DFT results

DFT (r2SCAN) predicts that the hafnium zirconium carbide Hf5ZrC4 (C2/m) has a compression modulus of 178 GPa.
DFT (r2SCAN) gives Y4AgS2 (Cmcm) a compression modulus of 76 GPa.
DFT (r2SCAN) predicts that Hf3Mn8Al (P3m1) has a compression modulus of 85 GPa.
DFT (r2SCAN) predicts that the niobium nickel carbide Nb4Ni2C (Fd-3m) has a compression modulus of 220 GPa.
DFT (r2SCAN) gives PaNi3 (R-3m) a compression modulus of 185 GPa.
DFT (r2SCAN) predicts that Ca5SeS4 (I4/mmm) has a compression modulus of 59 GPa.
DFT (r2SCAN) predicts that ZnInAsSe (Pca2_1) has a compression modulus of 59 GPa.
r2SCAN+rVV10 gives tin(II) phosphite (SnHPO3) (P2_1/c) a compression modulus of 22 GPa.
DFT (PBEsol) gives the Hf-Zn-Al compound HfZn2Al (P4/mmm) a compression modulus of 116 GPa.
DFT (r2SCAN) gives Zn2Ga2O5 (P63/mmc) a compression modulus of 184 GPa.
DFT (r2SCAN) gives the Sc-Ni-Al compound Sc3Ni2Al4 (P-6) a compression modulus of 106 GPa.
DFT (r2SCAN) gives the indium aluminum bismuth arsenide InAlBiAs (I2_12_12_1) a compression modulus of 50 GPa.
DFT (PBEsol) gives Ba2Pb(AsO4)2 (R-3m) a compression modulus of 81 GPa.
DFT (r2SCAN) predicts that the Ba-Ru-Sn compound BaRu4Sn6 (I-42m) has a compression modulus of 113 GPa.
DFT (r2SCAN) gives the titanium niobium nitride Ti15NbN16 (Im-3m) a compression modulus of 299 GPa.
DFT (r2SCAN) gives Ca2Pd2Sb (Fdd2) a compression modulus of 65 GPa.